Simulation summary

| crystal | symmetry | case | method | remark | result |
|---|---|---|---|---|---|
| Ge₂SiN₄ | I4₁/amd | In substitutional on Ge (InGe), 1 out of 8 | DFT-LDA | - | theoretical largest gap near EF 0.941 eV; theoretical electronic gap between occupied and empty levels 0.000 eV |
| LaY₅N₆ | C2/m | - | vdW-DF2 | - | theoretical largest gap near EF 0.417 eV; theoretical electronic gap between occupied and empty levels 0.417 eV |
| HfZr₂ | P6/mmm | - | HSE12s+SOC | - | near-Fermi-level density of states (DOS, window half-width ≈ 0.2 eV) 0.569 states/eV per atom; mean magnitude of the group velocity on the Fermi surface 3.791 10⁵ m/s |
| Zr2Ta3Ge4 | P21/c | Sc substituting for Ta (14-fold site), 1 in 12 | r2SCAN meta-GGA | - | energy of substitution -0.82 eV |
| In₂Al₃P₃As₂ | Imm2 | - | DFT-LDA | - | theoretical bandgap 1.11 eV |
| MnFe₄Ni₁₅ | P4/mmm | Mo substitutional on Fe (MoFe) (site 1 of 2), 25% Mo doping | LDA (VWN) | - | near-Fermi-level density of states (DOS, window half-width ≈ 0.4 eV) 0.963 states/eV per atom; spin polarisation near the Fermi level -30.53 %; cell spin magnetic moment 18.84 μ_B; largest on-site spin moment 3.269 μ_B |
| Ta2W3Mo2 | C2/m | - | MS-B86bl | - | near-Fermi-level density of states (DOS, window half-width ≈ 0.4 eV) 0.478 states/eV per atom |
| Pb₂Ta₁₅O₃₂ | R-3 | - | MACE-MPA-0 (machine-learned potential) | - | formation energy per atom -2.73 eV/atom |
| SrGeF₆ | R-3m | (11-20)-oriented surface, d_slab = 10.7 Å | DFT-LDA | - | electron affinity χ 3.98 eV |
| Sr2SnO4 | Cmce | Sc substituting for Sn, 25% Sc | DFT-LDA | - | cell spin magnetic moment 0.998 μ_B; largest on-site spin moment 0.169 μ_B |
| Ni₃In | I4/mmm | (100)-oriented surface, d_slab = 5.7 Å | BEEF-vdW | doubtful: the average over energy may be far from the value at the Fermi level itself, and can even change the other way | near-Fermi-level density of states (DOS, window half-width ≈ 0.2 eV) 1.499 states/eV per atom |
| GdAgGe | P-62m | - | HSE06 hybrid DFT | - | near-Fermi-level density of states (DOS, window half-width ≈ 0.4 eV) 0.127 states/eV per atom; spin polarisation near the Fermi level 6.58 %; largest on-site spin moment 7.089 μ_B |
| C3Se2Cl4 | P21/m | neutral C vacancy (next to 2 C), 36-atom cell, from the pure elements | rVV10 | - | defect formation energy 2.01 eV |
| Cu3Au-type VIr₃ | - | As substitutional on Ir (As(Ir)), 8.33% As doping | r2SCAN meta-GGA | - | near-Fermi-level density of states (DOS, window half-width ≈ 0.4 eV) 0.648 states/eV per atom; spin polarisation near the Fermi level 46.64 %; cell spin magnetic moment 2.073 μ_B; largest on-site spin moment 0.900 μ_B |
| PdNb2S2Se4 | C2/m | sheet, 2 layers | HSE06 hybrid DFT | - | near-Fermi-level density of states (DOS, window half-width ≈ 0.2 eV) 0.131 states/eV per atom |
| chalcopyrite MgSiP₂ | I-42d | Ir substitutional on Mg (IrMg), 1 out of 10 | mBJ | - | cell spin magnetic moment 1 μ_B; largest on-site spin moment 0.435 μ_B |
| LaYIn₆ | P4/mmm | - | r2SCAN meta-GGA | - | a 4.694 Å; lattice parameter c 9.385 Å |
| Ta₃VPt₁₂ | Fmm2 | - | DFT (PBEsol) | - | volume 15.2 A^3/atom |
| Sr₃GeO₅ | P-43m | neutral Ge vacancy defect (VGe), 36-atom cell, μi = μi(pure element) | MACE-MPA-0+D3(BJ) (machine-learned potential) | - | defect formation energy 10.18 eV |
| HfTa2Al2 | P4/mbm | (100) surface, 10.7 Å film | HISS | - | near-Fermi-level density of states (DOS, window half-width ≈ 0.2 eV) 0.523 states/eV per atom |
| AsSeCl | C2/m | two-dimensional crystal, 2-layer | r2SCAN meta-GGA | - | hole eff. mass (directional harmonic avg.) 0.732 m0 |
| HfZrCuSi₄ | Cmcm | (001)-oriented surface, d_slab = 5.5 Å | MACE-MPA-0 (machine-learned potential) | - | surface energy per unit area 1.85 J/m² |
| HfRh₄Ga₃ | P4/mmm | neutral Ga vacancy defect (VGa) (site 3 of 3), calculated in a cell of 32 atoms | r2SCAN+SOC | - | near-Fermi-level density of states (DOS, window half-width ≈ 0.4 eV) 0.280 states/eV per atom |
| In₄S₂Se₃Te | - | two-dimensional crystal | PBEsol+D3(BJ) | doubtful | electron affinity χ 5.41 eV |
| MnSe | P63/mmc | (11-20) surface, 7.5 Å film | HSE06 hybrid DFT | not the ground state | magnetization M 2.50 μ_B/atom |
| Co2Si | Pnma | (110) surface, 8.8 Å film | r2SCAN meta-GGA | - | WF 4.61 eV |
| Cd6SSe5 | Cmmm | neutral H interstitial, 24-atom cell | MGGAC | - | near-Fermi-level density of states (DOS, window half-width ≈ 0.4 eV) 0.070 states/eV per atom |
| MgIrAgIn | F-43m | Cu substitutional on Ag (CuAg), 1 out of 8 | MS0 | - | near-Fermi-level density of states (DOS, window half-width ≈ 0.4 eV) 0.382 states/eV per atom |
| Ba₂ThAg₂Se₅ | C2/m | (010)-oriented surface, d_slab = 4.3 Å | HSE06 hybrid DFT | - | theoretical bandgap 2.80 eV |
| PtSbTe | P2₁3 | - | HSE06 hybrid DFT | doubtful: it includes the strain energy of another functional's geometry | formation energy per atom -0.50 eV/atom |
| Au₂GeSb | Pmmn | - | MGGAC | - | near-Fermi-level density of states (DOS, window half-width ≈ 0.2 eV) 0.387 states/eV per atom |
| Zr₂Se₃Te | - | two-dimensional crystal | HISS+SOC | - | theoretical largest gap near EF 0.928 eV; theoretical electronic gap between occupied and empty levels 0.928 eV |